Simulation summary

crystal & symmetry & theory & remark & net spin moment [Bohr magnetons per atom] \\
\hline
Ca₃MgTe₄ & Cmmm & DFT-HSE06 & - & 0.00 \\
Y₂Si₃O₃N₄ melilite & - & r²SCAN+rVV10 & - & 0.00 \\
ordered Mg₀.₂₅Hg₀.₇₅Se & P4̄3m & r²SCANh & - & 0.00 \\
ErGaF₆ & Fm3̄m & r²SCAN+rVV10 & 4f moments left out & 0.00 \\
ErRhIn & P-62m & DFT (LDA) & 4f moments left out & 0.00 \\
ScAg2Sn & P4/mmm & DFT-r2SCAN & - & 0.00 \\
Ba₆Ir & Pnma & DFT-r2SCAN & the magnetic order is undecided & 0.10 \\
Cu₂HfIn & P6₃/mmc & DFT-r2SCAN & - & 0.00 \\